Computed values

According to r²SCAN+rVV10, a C atom (in C4H12NSi; bonded to 3 H and Si; one of 2 alike) of reacted SiMe2(NMe2)2 (split into C4H12NSi (on Al and O) and C2H6N (on Al)) on pristine α-Al₂O₃(0001) (coverage 0.73 × 10¹⁴ cm⁻²) (remark: other products may be lower) has a bond length d(C-H) of 1.09 Å, a bond length d(C-Si) of 1.86 Å and a vertical distance above the highest heavy atom of the adsorbate-free surface of 3.1 Å.